Simulation summary

Q: What does DFT (r2SCAN) give for a hydrogen interstitial (H_i) in Pt-Zn-Al compound Pt9ZnAl17 (space group I-4m2)?
A: The interstitial hydrogen binding energy is -0.60 eV, the change in cell volume induced by one extra hydrogen atom is 3.0 Å3 and the ΔM_tot of the cell on adding one H atom is 0.00 μB.

Task: estimate the r2SCAN+rVV10 result for KBa4Sr3Bi3Te3 (space group R3).
Answer: shear modulus 18 GPa and Young's modulus 46 GPa

Q: What does DFT (PBEsol) give for the Ti-Ru-Al compound Ti2RuAl (space group Pmma)?
A: The net magnetic moment μ is 0.00 μB per atom.

Task: estimate the DFT (r2SCAN) result for In2P3N7 (space group C2).
Answer: density ρ 4.66 g/cm³ and cohesive energy (E_coh) 4.40 eV per atom